First-principles data

Formula; Symmetry; System; Theory; Result
In2BiSbSe4; P2/m; biaxial ε∥ = +0.8%, (001) plane; r²SCAN; lowest zone-centre optic mode frequency (negative when imaginary) -53.80 cm⁻¹
LiLa2AuO2Te2; P-4m2; biaxial ε∥ = +0.75%, (001) plane; r²SCAN+D3(BJ); "lowest zone-centre optic mode frequency (negative when imaginary) 33.13 cm⁻¹; mean electronic dielectric constant ε∞ 7.681; n∞ (orientational average) 2.772"
barium hexafluorogermanate; Fm-3m; -; LDA; lowest zone-centre optic mode frequency (negative when imaginary) -55.13 cm⁻¹
YLa; P-6m2; -; PET-OMat-S (machine-learned potential); lowest zone-centre optic mode frequency (negative when imaginary) 55.36 cm⁻¹
Nb3Au2; I4/mmm; uniaxial strain ∥ [100]: +3%; r²SCAN; lowest zone-centre optic mode frequency (negative when imaginary) 84.70 cm⁻¹
CsNaTe; P-6m2; -; PET-OMAD-S (machine-learned potential); "lowest zone-centre optic mode frequency (negative when imaginary) 44.27 cm⁻¹; lattice thermal conductivity (κxx + κyy + κzz)/3 at 300 K 0.518 W/(m K); κL (⊥ c, 300 K) 0.498 W/(m K); c-axis κ_lat at 300 K 0.560 W/(m K); average κL at 300 K (isotopically pure) 0.519 W/(m K)"
Pb3Sn2Se2Te3; Imm2; -; r²SCAN; lowest zone-centre optic mode frequency (negative when imaginary) -83.94 cm⁻¹
WCu3; Pm-3m; on the lattice of WRu3; CHGNet 0.3.0 (machine-learned potential); lowest zone-centre optic mode frequency (negative when imaginary) 89.30 cm⁻¹